DFT results

Ba2Sr4Bi3O2 in I4/mmm, (101) surface, 14.9 Å film by SCAN+rVV10 → calculated band gap 0.0 eV